DFT results

PET-OMat-S (machine-learned potential) run on La₂PtZn [P4/mmm] (remark: without LO-TO splitting) finished: highest-frequency Γ mode without LO–TO splitting = 117 cm-1
SevenNet-l3i5 (machine-learned potential) run on GaAlNP [Pmc2₁] (remark: without LO-TO splitting) finished: highest-frequency Γ mode without LO–TO splitting = 566 cm-1
WC run on L12 Ag3Au [Pm-3m] (remark: doubtful: the pseudopotential, basis or grid may have caused an error; without LO-TO splitting) finished: highest-frequency Γ mode without LO–TO splitting = 196 cm-1
rVV10 run on carbon [R-3m], under uniaxial strain of +1% in the [11-20] direction (remark: without LO-TO splitting) finished: highest-frequency Γ mode without LO–TO splitting = 1546 cm-1 [measured: unstrained C (diamond, Fd-3m): highest zone-centre phonon 1332 cm⁻¹ (single crystal, Raman)]
PET-OMAD-S (machine-learned potential) run on BAlN₂ [P3m1] (remark: without LO-TO splitting) finished: highest-frequency Γ mode without LO–TO splitting = 1022 cm-1
PBE+D3(BJ) run on ZrPtS₂Se₂ [P-3m1] (remark: without LO-TO splitting) finished: highest-frequency Γ mode without LO–TO splitting = 326 cm-1
MACE-MPA-0 (machine-learned potential) run on NiAs-type PtSn, under uniaxial strain of -1% in the [11-20] direction (remark: without LO-TO splitting) finished: highest-frequency Γ mode without LO–TO splitting = 162 cm-1
GGA-PBEsol run on Pb₃SSe₂ [P-3m1] (remark: without LO-TO splitting) finished: highest-frequency Γ mode without LO–TO splitting = 201 cm-1